Calculations on SrCa2Ga2Si2 (space group Immm) with r2SCAN meta-GGA yield a nearest-neighbour bond length d(Ga–Si) of 2.46 Å, a nearest-neighbour bond length d(Ca–Si) of 3.12 Å and a nearest-neighbour bond length d(Sr–Ga) of 3.32 Å.